Calculated properties

Compound, Space group, System, Theory, Computed band gap [eV], experiment
α-quartz SiO2, P3221, "(0001) surface, 7.3 Å film", HSE06@PBE, 5.52, "bulk SiO2 (quartz, P3121): band gap = 9.0 eV (approximate)"